Computed values

Crystal; Symmetry; Functional; Lattice constant a [Å]; Lattice constant b [Å]; Lattice constant c [Å]; Density [g/cm³]; Mean distance to the nearest neighbour [Å]; Mean distance from Sc to its 7 nearest neighbours [Å]
monoclinic scandium monogermanide; P21/m, #11; r²SCAN; 4.016; 3.765; 5.427; 5.123; 2.687; 2.858